{"compound": "CuAl2-type iron digermanide", "method": "r²SCAN with spin–orbit coupling", "m_L(Fe) with spins along the c direction [μ_B]": 0.045, "Fe orbital moment for magnetization along the a axis [μ_B]": 0.054}
{"compound": "CrMnNi4Sn2 intermetallic", "space_group": "R-3m", "method": "r²SCAN with spin–orbit coupling", "m_L(Cr) with spins along the c direction [μ_B]": -0.008, "m_L(Mn) with spins along the c direction [μ_B]": 0.020, "Cr orbital moment for magnetization along the a axis [μ_B]": -0.006, "Mn orbital moment for magnetization along the a axis [μ_B]": 0.019}
{"compound": "magnesium cobalt arsenide MgCoAs", "space_group": "Pnma", "method": "r²SCAN with spin–orbit coupling", "Co orbital moment for magnetization along the a axis [μ_B]": 0.047, "orbital moment μ_L of Co for b-axis magnetisation [μ_B]": 0.047}
{"compound": "barium cobalt tin oxide Ba3CoSn2O9", "space_group": "P-3m1", "method": "r²SCAN with spin–orbit coupling", "orbital moment per Co atom for M ∥ [0.50 1 −0.63] [μ_B]": 0.058}
{"compound": "NiIr2Pt intermetallic", "space_group": "Pmm2", "method": "r²SCAN with spin–orbit coupling", "m_L(Ni) with spins along the c direction [μ_B]": 0.011, "m_L(Pt) with spins along the c direction [μ_B]": 0.023, "Ni orbital moment for magnetization along the a axis [μ_B]": -0.006, "Pt orbital moment for magnetization along the a axis [μ_B]": 0.022}
{"compound": "CoNi3Pt intermetallic", "space_group": "P21/m", "method": "r²SCAN with spin–orbit coupling", "orbital moment per Co atom for M ∥ [1 0 0.24] [μ_B]": 0.078, "orbital moment per Pt atom for M ∥ [1 0 0.24] [μ_B]": 0.114, "orbital moment μ_L of Pt for b-axis magnetisation [μ_B]": 0.127}
{"compound": "Cr2NiRh2 intermetallic", "space_group": "C2/m", "method": "r²SCAN with spin–orbit coupling", "orbital moment per Cr atom for M ∥ [0.83 0 1] [μ_B]": 0.004, "orbital moment per Rh atom for M ∥ [0.83 0 1] [μ_B]": 0.011, "orbital moment μ_L of Cr for b-axis magnetisation [μ_B]": 0.009}
{"compound": "Hf2Co3 intermetallic", "space_group": "Cmce", "method": "r²SCAN with spin–orbit coupling", "orbital moment μ_L of Hf for b-axis magnetisation [μ_B]": -0.012}
{"compound": "Ti2Co2Ni intermetallic", "space_group": "Cmcm", "method": "r²SCAN with spin–orbit coupling", "Ni orbital moment for magnetization along the a axis [μ_B]": -0.003, "m_L(Ni) with spins along the c direction [μ_B]": 0.001}
{"compound": "Fe6Pd12Pt", "space_group": "R-3", "method": "r²SCAN with spin–orbit coupling", "m_L(Fe) with spins along the c direction [μ_B]": 0.051, "Fe orbital moment for magnetization along the a axis [μ_B]": 0.059}
{"compound": "Sc2Fe2In", "space_group": "C2/m", "method": "r²SCAN with spin–orbit coupling", "orbital moment per Sc atom for M ∥ [0.32 0 1] [μ_B]": -0.004, "orbital moment per Fe atom for M ∥ [0.32 0 1] [μ_B]": 0.072, "orbital moment μ_L of Sc for b-axis magnetisation [μ_B]": -0.005, "orbital moment μ_L of Fe for b-axis magnetisation [μ_B]": 0.055}
{"compound": "MnS2", "space_group": "Pnnm", "method": "r²SCAN with spin–orbit coupling", "Mn orbital moment for magnetization along the a axis [μ_B]": 0.004, "orbital moment μ_L of Mn for b-axis magnetisation [μ_B]": 0.004}
{"compound": "IrPd2Pt6 intermetallic", "space_group": "C2/m", "method": "r²SCAN with spin–orbit coupling", "μ_orb of Ir (spins ∥ [101]) [μ_B]": 0.078, "μ_orb of Pd (spins ∥ [101]) [μ_B]": -0.002, "orbital moment μ_L of Ir for b-axis magnetisation [μ_B]": 0.068}
{"compound": "TiCrNi6", "space_group": "P-6m2", "method": "r²SCAN with spin–orbit coupling", "m_L(Cr) with spins along the c direction [μ_B]": 0.011, "Cr orbital moment for magnetization along the a axis [μ_B]": 0.007}
{"compound": "MnTeSe4", "space_group": "C2/m", "method": "r²SCAN with spin–orbit coupling", "orbital moment per Mn atom for M ∥ [1 0 −0.57] [μ_B]": 0.041}
{"compound": "rhodium copper germanide Rh4Cu3Ge", "space_group": "I4/mmm", "method": "r²SCAN with spin–orbit coupling", "m_L(Rh) with spins along the c direction [μ_B]": 0.028, "Rh orbital moment for magnetization along the a axis [μ_B]": 0.028}
{"compound": "Ni5RuRh4 intermetallic", "space_group": "C2/m", "method": "r²SCAN with spin–orbit coupling", "orbital moment per Ru atom for M ∥ [0.04 0 1] [μ_B]": 0.037, "orbital moment per Ru atom for M ∥ [1 0 0.30] [μ_B]": 0.037}
{"compound": "manganese cobalt germanide MnCo5Ge3", "space_group": "P63/mcm", "method": "r²SCAN with spin–orbit coupling", "m_L(Mn) with spins along the c direction [μ_B]": 0.015, "Mn orbital moment for magnetization along the a axis [μ_B]": 0.015}
{"compound": "Zr4Co3Ru intermetallic", "space_group": "Pmmm", "method": "r²SCAN with spin–orbit coupling", "Ru orbital moment for magnetization along the a axis [μ_B]": 0.008}
{"compound": "V5Mo4Fe intermetallic", "space_group": "P4/mmm", "method": "r²SCAN with spin–orbit coupling", "m_L(Fe) with spins along the c direction [μ_B]": 0.047, "Fe orbital moment for magnetization along the a axis [μ_B]": 0.049}
{"compound": "FePtAl2 intermetallic", "space_group": "Fm-3m", "method": "r²SCAN with spin–orbit coupling", "m_L(Fe) with spins along the c direction [μ_B]": 0.038, "Fe orbital moment for magnetization along the a axis [μ_B]": 0.022}
{"compound": "FePdPtAg intermetallic", "space_group": "P4mm", "method": "r²SCAN with spin–orbit coupling", "m_L(Fe) with spins along the c direction [μ_B]": 0.066, "m_L(Pt) with spins along the c direction [μ_B]": 0.096, "Fe orbital moment for magnetization along the a axis [μ_B]": 0.038, "Pd orbital moment for magnetization along the a axis [μ_B]": 0.034}
{"compound": "chromium titanium telluride Cr2TiTe4", "space_group": "C2/m", "method": "r²SCAN with spin–orbit coupling", "orbital moment per Cr atom for M ∥ [1 0 0.73] [μ_B]": 0.020, "orbital moment per Ti atom for M ∥ [1 0 0.73] [μ_B]": -0.046, "orbital moment μ_L of Cr for b-axis magnetisation [μ_B]": 0.022}
{"compound": "Ni3Ir intermetallic", "space_group": "Pmmn", "method": "r²SCAN with spin–orbit coupling", "m_L(Ir) with spins along the c direction [μ_B]": 0.166, "Ir orbital moment for magnetization along the a axis [μ_B]": 0.153}